First-principles data

* NbTi2Si2C5 [No. 156], Ga incorporated on the Si sublattice (GaSi) (site 1 of 2), 1 in 8: r2SCAN+SOC D(E) averaged from about 0.4 eV below to about 0.4 eV above E_F 0.278 states/eV per atom
* Ba3Pd4Zn4 [No. 217]: PBEsol (remark: without LO-TO splitting) maximum zone-center phonon frequency (no LO-TO splitting) 229 cm-1
* KNa2Au3P2 [No. 166]: PBEsol volume per atom 23 Å^3/atom
* MgRuO4(001) surface [No. 14], 10.0 Å film: r2SCAN D(E) averaged from about 0.2 eV below to about 0.2 eV above E_F 0.775 states/eV per atom